Simulation summary

Crystal	Case	Functional	Remark	¹¹⁵In C_Q [MHz]
amorphous InGaZnO4 of low density (5.53 g/cm³)	In atom (bonded to 6 O at 2.06 to 2.26 Å), defect-free, quenched sample 3	r2SCAN with semicore states	such values missed their lab check, which had only other elements; a learned potential made the glass	181